Co(CO)4 adsorbed on Al/Co-terminated CoAl(110) precovered with 4.4 H per nm² (0.91 nm² cell) was studied in optB88-vdW//rev-vdW-DF2 (remark: the same calculation in rev-vdW-DF2 missed its lab check on clean surfaces; it may split as it lands; an adsorbed state may be short-lived), where its adsorption energy penalty vs. the clean surface (positive = weaker binding) equals 0.10 eV. Within rev-vdW-DF2, atomic B adsorbed on Ru(0001) precovered with 23.9 B per nm² (1.59 nm² cell) (remark: this method missed its lab check on clean surfaces; the search may have missed a lower arrangement of the layer; the clean surface's cell may differ in width) is found to have an adsorption energy penalty vs. the clean surface (positive = weaker binding) of -0.23 eV. Within optB88-vdW//rev-vdW-DF2, IrCl3 adsorbed on Ir(111) precovered with 9.7 O per nm² (1.03 nm² cell) (remark: the same calculation in rev-vdW-DF2 missed its lab check on clean surfaces; the layer rearranges into a higher form than its reference, and a lower one may exist; it may split as it lands; the search may have missed a lower arrangement of the layer) is found to have an adsorption energy penalty vs. the clean surface (positive = weaker binding) of 1.93 eV. Within r²SCAN+rVV10//rev-vdW-DF2, SiH3CH3 adsorbed on Si-terminated NbSi2(10-12) precovered with 6.5 Br per nm² (1.53 nm² cell) (remark: the same calculation in rev-vdW-DF2 missed its lab check on clean surfaces; the surface itself rearranges; an adsorbed state may be short-lived; it binds differently on the clean surface) is found to have an adsorption energy penalty vs. the clean surface (positive = weaker binding) of 0.62 eV.